Relaxed structures from a DFT study of the aqueous equilibrium [Hg(C2O4)(H2O)3] + C2O4²⁻ ⇌ [Hg(C2O4)2(H2O)3]²⁻; ligand, in any protonation state: oxalate

They can include metastable forms and fragments. Learned potentials proposed many of the starting structures.

A dissolved species (4 C, 1 Hg and 8 O atoms, charge -2, singlet), relaxed in B3LYP-D4 in a continuum of water:
13
pbc="F F F"
Hg 0.003 0.001 0.01
O 1.378 0.551 -1.7
C 2.106 1.586 -1.509
O 2.917 2.035 -2.328
C 1.949 2.332 -0.131
O 1.104 1.851 0.701
O 2.643 3.335 0.075
O -2.219 -0.413 -0.046
C -2.589 -1.511 0.495
O -3.758 -1.911 0.544
C -1.467 -2.408 1.141
O -0.264 -1.978 1.071
O -1.803 -3.47 1.678

A dissolved species (4 C, 2 H, 1 Hg and 9 O atoms, charge -2, singlet), relaxed in B3LYP-D4 in a continuum of water:
16
pbc="F F F"
Hg -0.008 0.012 -0.154
O -0.953 -1.099 1.598
C -1.408 -0.364 2.537
O -1.939 -0.79 3.573
C -1.281 1.198 2.359
O -0.735 1.622 1.285
O -1.716 1.925 3.263
O 1.392 -0.361 -1.821
C 0.922 -0.414 -3.014
O 1.617 -0.618 -4.017
C -0.63 -0.203 -3.199
O -1.08 -0.26 -4.355
O -1.312 0.012 -2.149
O 2.259 0.116 1.192
H 2.836 -0.572 0.823
H 2.036 -0.206 2.08

A dissolved species (4 C, 4 H, 1 Hg and 10 O atoms, charge -2, singlet), relaxed in B3LYP-D4 in a continuum of water:
19
pbc="F F F"
Hg 0.199 0.195 -0.11
O 0.535 -4.674 0.972
C 1.193 -4.041 0.112
O 1.89 -4.501 -0.824
C 1.155 -2.501 0.233
O 0.177 -1.935 -0.392
O 2.013 -1.899 0.89
O 0.899 1.688 -1.847
C 0.989 2.894 -1.462
O 1.294 3.863 -2.177
C 0.686 3.183 0.058
O 0.774 4.344 0.471
O 0.36 2.187 0.799
O -1.236 -0.254 2.118
O -2.147 0.414 -1.189
H -1.864 -0.959 1.896
H -1.792 0.528 2.265
H -2.799 0.104 -0.54
H -2.325 1.365 -1.274

A dissolved species with 12 outer waters (4 C, 26 H, 1 Hg and 21 O atoms, charge -2, singlet), relaxed in B3LYP-D4 in a continuum of water:
52
pbc="F F F"
Hg 0.186 0.509 0.092
O -1.514 -0.473 1.343
C -1.683 0.037 2.486
O -2.346 -0.48 3.41
C -0.994 1.419 2.768
O -0.127 1.824 1.935
O -1.324 2.043 3.796
O 1.654 1.131 -1.515
C 1.369 0.85 -2.728
O 2.154 0.952 -3.68
C -0.091 0.351 -3.016
O -0.412 0.166 -4.207
O -0.847 0.173 -2.018
O 1.494 -1.495 0.407
H 2.438 -1.268 0.626
H 1.146 -2.046 1.157
O -2.068 -3.192 3.077
H -2.206 -3.618 3.937
H -2.285 -2.239 3.226
O 4.059 -0.823 0.916
H 4.22 -0.04 0.325
H 4.661 -1.511 0.597
O 4.897 1.045 -3.355
H 5.228 1.846 -3.789
H 3.919 1.064 -3.497
O -3.376 -0.994 -2.287
H -3.373 -1.058 -3.265
H -2.503 -0.583 -2.108
O 1.289 -2.425 -2.201
H 1.373 -2.147 -1.261
H 1.818 -3.234 -2.265
O -2.807 -0.874 -5.068
H -1.939 -0.513 -4.764
H -2.594 -1.732 -5.466
O 0.612 -3.02 2.462
H -0.353 -3.112 2.669
H 0.943 -3.927 2.391
O -3.757 2.553 5.02
H -3.613 2.472 5.975
H -2.893 2.315 4.614
O 0.86 0.471 -6.634
H 1.79 0.712 -6.515
H 0.509 0.394 -5.717
O 4.25 1.382 -0.651
H 4.702 1.269 -1.517
H 3.301 1.382 -0.919
O -0.302 4.581 4.212
H -0.853 4.932 4.928
H -0.653 3.673 4.053
O -5.036 0.282 3.957
H -4.724 1.112 4.38
H -4.196 -0.134 3.684

A dissolved species with 12 outer waters (4 C, 28 H, 1 Hg and 22 O atoms, charge -2, singlet), relaxed in B3LYP-D4 in a continuum of water:
55
pbc="F F F"
Hg -0.374 0.68 -0.674
O 0.204 -3.763 1.451
C 0.589 -3.49 0.29
O 0.969 -4.306 -0.593
C 0.622 -1.998 -0.082
O -0.484 -1.519 -0.503
O 1.672 -1.352 0.075
O 1.571 2.065 -0.764
C 1.332 3.302 -0.762
O 2.2 4.203 -0.822
C -0.17 3.746 -0.674
O -0.419 4.942 -0.431
O -1.05 2.849 -0.851
O -0.501 0.894 1.895
O -3.002 0.536 -0.31
H -0.716 -0.018 2.195
H -1.34 1.402 1.961
H -3.166 -0.309 0.179
H -3.072 1.242 0.373
O 4.847 3.484 -1.026
H 5.317 4.331 -1.036
H 3.893 3.731 -0.95
O -0.569 0.411 -3.231
H -0.352 -0.521 -3.389
H -1.558 0.462 -3.274
O 2.045 -6.585 0.402
H 1.359 -7.122 0.827
H 1.562 -5.809 0.016
O 3.448 -5.076 2.233
H 2.977 -5.681 1.609
H 4.286 -5.521 2.429
O 1.155 -3.325 -3.176
H 1.096 -3.686 -2.26
H 0.254 -3.401 -3.522
O 2.092 6.926 -1.149
H 1.185 7.247 -1.035
H 2.024 5.951 -1.011
O -2.741 5 1.036
H -3.495 5.234 0.475
H -1.954 5.044 0.437
O -1.115 -1.73 2.691
H -1.177 -1.895 3.643
H -0.587 -2.484 2.317
O 4.025 -2.622 0.971
H 3.182 -2.218 0.675
H 3.776 -3.473 1.394
O -3.262 0.751 -3.01
H -3.838 0.043 -3.333
H -3.275 0.67 -2.024
O -3.379 -1.758 1.125
H -2.617 -1.769 1.755
H -4.169 -1.717 1.684
O -2.894 2.367 1.765
H -2.855 3.328 1.517
H -3.55 2.304 2.474

A dissolved species with 12 outer waters (4 C, 30 H, 1 Hg and 23 O atoms, charge -2, singlet), relaxed in B3LYP-D4 in a continuum of water:
58
pbc="F F F"
Hg -0.128 -0.325 0.038
O -0.45 0.107 2.397
C -1.478 -0.441 2.895
O -2.092 -0.057 3.909
C -2.01 -1.719 2.156
O -1.54 -1.937 0.996
O -2.845 -2.439 2.729
O 2.175 0 0.759
C 2.987 0.33 -0.148
O 4.215 0.52 0.006
C 2.401 0.514 -1.59
O 3.179 0.493 -2.557
O 1.14 0.659 -1.668
O 0.768 -2.421 -1.161
O -2.03 -0.589 -1.7
O -1.276 1.995 -0.028
H 1.127 -2.202 -2.055
H -0.063 -2.91 -1.33
H -2.054 -1.556 -1.851
H -1.643 -0.157 -2.5
H -0.979 2.432 0.808
H -2.196 1.681 0.139
O -0.182 -1.108 -5.41
H -0.488 -0.347 -4.863
H -0.92 -1.737 -5.399
O -0.29 2.831 2.401
H -1.009 3.019 3.043
H -0.182 1.857 2.506
O -3.869 -2.407 5.29
H -4.256 -3.294 5.335
H -3.472 -2.355 4.389
O 1.86 -1.88 -3.669
H 1.145 -1.637 -4.303
H 2.355 -1.052 -3.519
O -3.682 0.673 0.073
H -3.235 0.154 -0.638
H -4.432 1.106 -0.359
O 5.562 0.259 2.377
H 5.08 0.326 1.515
H 6.082 -0.556 2.308
O 6.138 1.61 -1.641
H 6.822 1.817 -0.987
H 5.405 1.214 -1.113
O -2.294 2.663 4.369
H -3.201 2.876 4.103
H -2.218 1.686 4.246
O -1.886 -3.338 -1.273
H -1.945 -3.042 -0.334
H -2.403 -4.154 -1.344
O -0.713 0.863 -3.606
H 0.083 0.796 -3.022
H -1.089 1.747 -3.385
O -1.53 3.246 -2.472
H -1.44 2.873 -1.561
H -2.459 3.515 -2.541
O 2.948 -0.107 3.436
H 3.911 -0.015 3.284
H 2.594 -0.08 2.52
